Simulation summary

With HISS, we obtain for a threefold-coordinated Ge atom with one dangling bond and three O neighbours, near the interface between GeO$_2$ and Ge(001) (3.7 Å into the amorphous GeO2 from interface 2, total charge 0, reaction: Ge• + NH3 → Ge-NH2 + H) (remark: one path at one site in one model; the bonds that change differ from those named; an end point may not be fully relaxed; the end is hardly a minimum; the products have a lower arrangement; not checked against measurements) a backward barrier of 0.04 eV.
Calculations on an ordered monolayer of the carboxylic acid C7H6O2 (R-COOH → RCOO* + H*, R = phenyl, H* on a surface anion) on ($\bar{1}$11) face of bare monoclinic HfO$_2$ (2.29 molecules per nm², 1 per cell) with optB88-vdW on rev-vdW-DF2 geometries (remark: this kind of calculation missed its lab check; such changes were mostly too negative) yield a ΔWF upon coating (vacuum-level offset, band bending not included) of -1.88 eV.
With DFT (r2SCAN), we obtain for an In atom (with a share of the trapped electrons; neighbours O at 2.21, 2.26, 2.31 and 2.65 Å; nearest metal Zn at 2.97 Å; 2.1 Å from the defect) at an O vacancy holding one H (charge -1; as H on metal; the missing O was bonded to 1 In, 1 Ga and 1 Zn; nearest metals Ga at 2.0 Å, In at 2.1 Å, Zn at 2.4 Å, In at 3.2 Å and Zn at 3.5 Å) in amorphous In-Ga-Zn oxide (In:Ga:Zn = 1:1:4) (remark: a learned potential made the glass; it may ionize in a larger cell; metals trap two of the electrons, and in HSE06 such forms are almost never as stable as charge +1) an increase in s-electron count within the atomic sphere relative to the same atom without the defect of 0.29.
With optB88-vdW//rev-vdW-DF2, we obtain for the reaction TaI3* → TaI2* + I* on Al-terminated Al3Ta(110) (remark: the same calculation in rev-vdW-DF2 missed its lab check) a reaction barrier measured from the adsorbed reactant of 0.36 eV.
With a mean-field microkinetic model on rev-vdW-DF2 (worse than guessing on published processes), we obtain for thermal ALD Rh on Rh(111), pulse sequence [RhCl(PF3)2]2 → (CH3)2NNH2 (doses: 10 Pa for 2 s then 100 Pa for 10 s, with 5 s purges) (remark: this model missed its lab check; whether it grows is reversed if a metal atom can join or leave the film with one halogen; no growth of Rh; that may be false, as this functional puts deposition too far uphill) a net Rh deposition per ALD cycle at 100 °C of 0.00 atoms/nm².
With r2SCAN+rVV10//rev-vdW-DF2, we obtain for adsorbed CH$_2$CHCH$_2$ on Si-terminated PtSi(011), with lattice axes ordered b < a < c (1.58 nm² cell) (remark: not checked against measurements) an adlayer formation energy per adsorbate at 0.6/nm², with gaseous CH$_4$ and H$_2$ as reference states of 1.74 eV, an adlayer formation energy per adsorbate at 1.9/nm², with gaseous CH$_4$ and H$_2$ as reference states of 1.77 eV, an adlayer formation energy per adsorbate at 2.5/nm², with gaseous CH$_4$ and H$_2$ as reference states of 1.80 eV, an adlayer formation energy per adsorbate at 3.2/nm², with gaseous CH$_4$ and H$_2$ as reference states of 1.99 eV, an adlayer formation energy per adsorbate at 3.8/nm², with gaseous CH$_4$ and H$_2$ as reference states of 2.11 eV and an adlayer formation energy per adsorbate at 5.1/nm², with gaseous CH$_4$ and H$_2$ as reference states of 2.27 eV.
Calculations on an ordered monolayer of the alcohol C18H38O (R-OH → RO* + H*, R = octadecyl, H* on a surface anion) on (001) face of bare monoclinic WO$_3$ (1.84 molecules per nm², 1 per cell) with rev-vdW-DF2 (remark: this kind of calculation missed its lab check; such tilts were far too large; protons moved, so the layer isn't quite the equation's product) yield a chain tilt with respect to the substrate normal of 71 deg.
Calculations on the gas-phase dissociative ionization e⁻ + AlMe(OSiH3) → Al(OSiH3)⁺ + CH3 + 2 e⁻ with PBE0-D3(BJ)//ωB97X-D3(BJ) (remark: not checked against measurements) yield a thermochemical reaction threshold ΔE(0 K) of 10.30 eV.
Calculations on an isolated neutral Tc–Ir atom pair (lowest electronic state found, relative to the separate atoms) with scalar-relativistic LDA (remark: not checked against measurements) yield a pair potential V(r) at r = 0.8 Å of 666.3 eV, a pair potential V(r) at r = 0.9 Å of 391.2 eV and a pair potential V(r) at r = 1 Å of 232.1 eV.
Calculations on Ti substituting for Ga at the (111) coherent twin boundary in cubic gallium phosphide [F$\bar{4}$3m] (a rotation twin, charge +1, relative to its site in the bulk on the polar fault's lower-energy side) with PBEsol on rescaled r2SCAN geometries (VASP) (remark: not checked against measurements; uncertain by about 0.005 eV from the potential step across the fault) yield a relative energy of the site in a hexagonally stacked layer 1.2 Å from the fault centre towards the anion-terminated face of -0.054 eV and a relative energy of the site with local cubic stacking 2.0 Å from the fault midplane on the cation-face side of -0.033 eV.
Calculations on one Ru atom on free-standing pristine monolayer 1H-MoS2 with r2SCAN+rVV10 (remark: this method missed its lab check) yield a binding strength at the deepest site, measured from the isolated atom (positive if bound) of 2.85 eV, a saddle-point energy for passing through, measured from the free-atom limit of 0.48 eV, an adsorption energy at the most stable site relative to bulk Ru, negative if more stable than the bulk of 3.82 eV and an E$_f$ of the penetration transition state (μ_Ru = bulk Ru) of 7.15 eV.
With HISS, we obtain for As replacing Si in quartz (silica) [P3$_2$21] (net spin 1 μB at charge 0 and 0 μB at charge -1) (remark: one charge is never the lowest (negative U); such barriers missed their lab check, and real ones can be far lower) a classical electron capture barrier at charge 0 from the configuration coordinate diagram of 0.43 eV, a Marcus barrier for electron capture in charge state 0 of 0.57 eV and a non-radiative hole-capture barrier by Marcus theory, starting from charge state -1 of 1.40 eV.